Simulation summary

LDA gives an In-on-Ir substitution in Hf3Ir2CuAl3 (P31m) (1/6 substitution) (remark: doubtful: it includes the strain energy of another functional's geometry) a ΔE_sub of 2.69 eV. HSE06 predicts that Mn substituting for Zn in zinc-blende ZnS (F-43m) (1 in 16) has a ΔE_sub of -0.37 eV. BEEF-vdW gives a Li-on-Zn substitution (6-fold site) in YNiZn4 (P-6m2) (1/24 substitution) a ΔE_sub of 0.11 eV. HSE06 gives a Cu-on-Zn substitution in ordered Mg0.25Cd0.25Zn0.5S (I-42m) (1/8 substitution) (remark: doubtful: it includes the strain energy of another functional's geometry) a ΔE_sub of 2.37 eV. PBEsol gives an As-on-Sn substitution in ScSnO2 (R-3m) (1/7 substitution) a ΔE_sub of 0.75 eV. LDA predicts that O substituting for N (site 2 of 3) in Mg3CrN4 (Pmn21) (1 in 16) (remark: doubtful: it includes the strain energy of another functional's geometry) has a ΔE_sub of -2.87 eV. SCAN+rVV10 predicts that a Sn-on-Al substitution in Nb4Al3 (Cmmm) (1/12 substitution) (remark: doubtful: it includes the strain energy of another functional's geometry) has a ΔE_sub of 0.79 eV. r²SCAN+SOC gives an As-on-Se substitution (next to 6 Pb) in MgPb5SSe5 (P2/m) (1/10 substitution) (remark: doubtful: it includes the strain energy of another functional's geometry) a ΔE_sub of 1.48 eV.